DFT results

DFT (PBEsol) run on PbPtSbO6 (P312) finished: elastic stiffness coefficient c33 = 85.08 GPa, elastic stiffness coefficient c44 = 50.25 GPa, Poisson's ratio νH in the Hill approximation = 0.276, polycrystalline longitudinal sound velocity = 4.362 km/s, speed of sound (shear waves, polycrystal) = 2.425 km/s, ΘD (elastic) = 337.7 K
DFT (PBEsol) run on PdNb6Ta (I4/mmm) finished: elastic stiffness coefficient c33 = 281.6 GPa, elastic stiffness coefficient c44 = 54.01 GPa, Poisson's ratio νH in the Hill approximation = 0.359, polycrystalline longitudinal sound velocity = 5.180 km/s, speed of sound (shear waves, polycrystal) = 2.430 km/s, ΘD (elastic) = 315.7 K